[DLPNO-CCSD(T)/CBS//B3LYP-D4 plus ωB97M-V/SMD solvation] aqueous Si-O scission with F⁻ as the etching species (Si(OSiH3)F2-OSiH3 cluster for SiO2), 1 additional explicit water molecule(s), etchant 1 mol/L, associative pathway (remark: this method missed its lab check; with so few waters the separated reactants lie too high, so the etchant seems too reactive): Gibbs energy change ΔG for forming the prereaction complex from the separated reactants at 25 °C = 30.6 kJ mol⁻¹, G(TS1) − G(separated reactants) for Si–F formation at 25 °C = 36.6 kJ mol⁻¹, G_rel of the 1st intermediate (adduct, T = 25 °C, referenced to separated reactants) = -50.5 kJ mol⁻¹, ΔG(IM2) relative to isolated reactants (adduct, T = 25 °C) = -16.8 kJ mol⁻¹, ΔG(isolated reactants → TS3) at 25 °C with Si-O bond breaking and H transfer in TS3 = 44.5 kJ mol⁻¹, ΔG of the product complex vs. separated reactants (25 °C) = -40.6 kJ mol⁻¹
[DFT (r2SCAN)] substitutional Sn on the Rh site at the Σ3 (111)[1-10] symmetric tilt grain boundary of CsCl-type RhAl, optimal segregation site, A = 0.61 nm² per solute atom: distance between the tin solute and its closest rhodium neighbor = 2.67 Å, distance between the tin solute and its closest aluminum neighbor = 2.70 Å, Bader partial charge of the Sn impurity atom = -0.42 e, V_Vor(Sn solute) = 16.1 Å^3
[binary-encounter-Bethe (BEB) theory on G0W0 levels//ωB97X-D3(BJ)] gaseous Y(OH)3, name: trihydroxoyttrium (remark: not checked against measurements): peak total electron-impact ionisation cross-section = 11.2 Å², incident electron energy at maximum ionization cross section = 86 eV
[harmonic transition-state theory on r2SCAN+rVV10//rev-vdW-DF2] reaction Ni(iPr-dad)2* → Ni(CH3CH(CH3)NCHCHNC(CH3)CH3)(iPr-dad)* + H* on Al/Ni-terminated NiAl(110) precovered with 1.8 CH3CH(CH2)CH3 per nm², 1.64 nm² cell, iPr-dad: 1,4-diisopropyl-1,4-diazabutadiene (remark: the same calculation in rev-vdW-DF2 missed its lab check on clean surfaces' barriers; may be too fast, as any rise to the separated fragments isn't counted): log10 of the forward rate constant in s⁻¹ at 200 °C = 5.3, log10 of the forward rate constant in s⁻¹ at 300 °C = 6.6, log10 of the forward rate constant in s⁻¹ at 400 °C = 7.6
[rev-vdW-DF2] a single Ag adatom on monolayer WS2 (remark: the same calculation in r2SCAN+rVV10 missed its lab check on barriers): hopping diffusion barrier E_hop along the lowest-barrier direction = 0.053 eV
[RPBE//r2SCAN+rVV10] W(110), with half a layer of O in threefold hollows (2×1), after adsorbing 10.6 F per nm², removal of one surface atom as WF5(g), 1.13 nm² cell (remark: not checked against measurements; a rebuilt layer, which a real surface needn't reach; an upper bound): lowest-energy removal cost among the sites examined, any ligands taken off the surface = 1.04 eV
[DFT (r2SCAN)] interstitial H near the interface of SiO2 on relaxed Si0.25Ge0.75(001), in a-SiO2, 1.0 Å from interface 2, nearest neighbours 1 Ge + 1 Si (q = +1) and 1 Si (q = -1) (remark: one site in one model; its depth differs with its charge; the same calculation in HSE06 missed its lab check): ε(+1/-1) − E_VBM, Si0.25Ge0.75 = 0.25 eV
[DFT (r2SCAN)] amorphous In-Zn-O with In:Zn = 1:5, O atom (bonded to 4 Zn; 2.78 Å from the defect) at an O vacancy (charge 0; the missing O was bonded to 1 In and 3 Zn; nearest metals Zn at 1.6 Å, Zn at 2.1 Å, Zn at 2.3 Å, In at 2.6 Å and Zn at 3.3 Å) (remark: not checked against measurements; a learned potential made the glass; with the core hole its sign may differ): initial-state chemical shift of the O 1s binding energy from its mean in the defect-free film = 0.32 eV, change in the atom's initial-state O 1s binding energy on introducing the defect = 0.28 eV